At the r²SCAN level, an In atom (bonded to 5 O; to 6 O without the defect; 2.46 Å from the defect) at an O vacancy holding one H (charge +1; as H on metal; the missing O was bonded to 4 In; nearest metals In at 2.0 Å, In at 2.3 Å, In at 2.5 Å, In at 2.9 Å and Zn at 3.4 Å) in amorphous In-Zn-O with In:Zn = 5:1 (remark: not checked against measurements; a learned potential made the glass; without the cell's charged background, about 0.2 eV higher per unit of positive charge; with the core hole its sign may differ) shows an initial-state chemical shift of the In 1s binding energy from its mean in the defect-free film of 0.22 eV and a change in the atom's initial-state In 1s binding energy on introducing the defect of 0.20 eV.
According to r2SCAN molecular dynamics, the W knock-on in WSe₂ (2H phase, Se coordination 6, 150 atoms, 0 K, r2SCAN+rVV10 a and c, Miller-Bravais recoil direction [1 -0.71 -0.29 -0.73], 24° from the nearest bond, impact parameter 1.0 Å relative to the Se atom 2.3 Å ahead) (remark: not checked against measurements; from the kinematics of one head-on collision with a free atom) has a threshold H ion energy for any lasting displacement damage of 1200 eV, a threshold He ion energy for any lasting displacement damage of 312 eV, a threshold B ion energy for any lasting displacement damage of 124 eV, a threshold F ion energy for any lasting displacement damage of 76.6 eV, a threshold Ar ion energy for any lasting displacement damage of 44.3 eV and a threshold As ion energy for any lasting displacement damage of 31.6 eV.
At the harmonic transition-state theory on RPBE//rev-vdW-DF2 level, CH₃CH(CH₃)N* dissociating to CH₃C(CH₃)N* + H* on Al/Cu-terminated θ-CuAl₂(101) shows a log10(k_1/s⁻¹), forward step, T = 200 °C of -0.7, a log10(k_1/s⁻¹), forward step, T = 300 °C of 1.7, a log10(k_1/s⁻¹), forward step, T = 400 °C of 3.4 and a common logarithm of the rate constant of the back reaction in s⁻¹ per site, at 300 °C and unit coverages of 2.4.
According to r2SCAN on HSE06 geometries, C replacing O next to F replacing O in m-ZrO₂ (charge 0, spin 1/2, on the O site with 4 Zr at a mean 2.21 Å and the O site with 3 Zr at a mean 2.09 Å, about C1 symmetry, nucleus: O with 4 Zr at 2.15 to 2.30 Å, 2.59 Å from the atom with the most spin) (remark: this charge is never the stable one; in a test radical the isotropic part was over 25% off the all-electron value) has a ¹⁷O Fermi contact term of -25.7 MHz and an electron–nuclear dipolar coupling constant T for ¹⁷O (A∥ = A_iso + 2T) of -9.84 MHz.
According to HSE06, Bi on Si's site next to interstitial N in diamond cubic Si (Fd-3m) (net spin 0 μB at charge +2 and 1 μB at charge +1) (remark: such barriers missed their lab check, and real ones can be far lower) has a classical hole capture barrier at charge +1 from the configuration coordinate diagram of 0.00 eV and a Marcus barrier for valence-band hole capture by the +1 charge state of 0.00 eV.
At the LAK with a full core hole on r2SCAN geometries level, an O atom (neighbours Ga at 1.86 Å (which has 4 O), Ga at 1.88 Å (4 O), In at 2.08 Å (5 O); 1.87 Å from the defect) at an O vacancy (charge +2; the missing O was bonded to 3 In and 1 Ga; nearest metals Ga at 2.1 Å, In at 2.4 Å, In at 2.6 Å, Ga at 3.2 Å and In at 3.3 Å) in amorphous In-Ga-O with In:Ga = 2:1 (1 eV line broadening, absolute energy scale set by the measured peak of ZnO) (remark: not checked against measurements; a learned potential made the glass) shows an O K-edge XANES peak height (absolute cross section, peak 1 of 2) of 1.21 Mb and an O K-edge absorption cross section at the 2nd of 2 peaks of 0.49 Mb.
According to HSE06, S on Ge's site next to interstitial O in diamond-cubic Ge (Fd-3m) (at the measured lattice, charge +1, spin 1/2, about C1 symmetry, nucleus: Ge with 3 Ge at 2.43 to 2.45 Å, with the most spin) (remark: the isotropic part lacks core polarization) has a ⁷³Ge Fermi contact hyperfine interaction of -179 MHz and a uniaxial part (A∥ − A_iso)/2 of the Ge-73 hyperfine tensor of -20.3 MHz.
At the PBEsol on HSE06 geometries level, Li on Ga's site next to Mg on Ga's site in wurtzite GaN (P63mc) (charge -1, spin 1, about Cs symmetry, nucleus: N with 3 Ga at 1.96 Å and 1 Li at 2.27 Å, 3.55 Å from the atom with the most spin) shows an isotropic part of the nitrogen-14 hyperfine tensor of 6.88 MHz, a ¹⁴N anisotropic hyperfine constant b (A∥ = a + 2b) of 10.9 MHz, a ¹⁴N NQCC of 1.62 MHz and a Voronoi spin population of the atom of 0.486 electrons.
According to r2SCAN-D4//ωB97X-D3(BJ), the gas-phase protolysis PtF6 + HCl → PtClF5 + HF (remark: the same calculation in ωB97M-V missed its lab check on transition metals' reaction enthalpies; strong spin-orbit coupling is left out) has a ΔH_r(T = 298 K) of -68.9 kJ mol⁻¹.
At the LAK ΔSCF on r2SCAN geometries level, an In atom (with a share of the trapped electrons; neighbours O at 2.14, 2.22, 2.23 and 2.31 Å; nearest metal Ga at 2.74 Å; 2.18 Å from the defect) at an O vacancy (charge 0; the missing O was bonded to 1 In and 2 Ga; nearest metals Ga at 1.6 Å, Ga at 2.1 Å, In at 2.2 Å, Ga at 3.0 Å and Ga at 3.3 Å) in amorphous In-Ga-O with In:Ga = 1:5 (remark: not checked against measurements; a learned potential made the glass) shows an In 3d chemical shift in binding energy, referenced to the average of all In sites in the defect-free film of -0.23 eV.
According to harmonic transition-state theory on RPBE//rev-vdW-DF2, PH₃* → PH₂* + H* on the Si-terminated Mo₅Si₃(110) surface has a log10(k_1/s⁻¹), forward step, T = 200 °C of 12.8, a log10(k_1/s⁻¹), forward step, T = 300 °C of 12.9, a log10(k_1/s⁻¹), forward step, T = 400 °C of 12.9, a common logarithm of the rate constant of the back reaction in s⁻¹ per site, at 300 °C and unit coverages of 4.4 and a log10 of the reactive sticking coefficient at 300 °C of 0.0.
At the r2SCAN+rVV10 level, Zn+Hf co-substituted rocksalt Al₀.₆₇Sc₀.₃₃N (cation-site fractions: 2.08% Zn, 2.08% Hf) (σ = 0, single SQS configuration, Al₃₀Sc₁₆HfZnN₄₈) (remark: the same calculation in HSE06 missed its lab check) shows a calculated E_g (counting any defect levels) of 1.62 eV.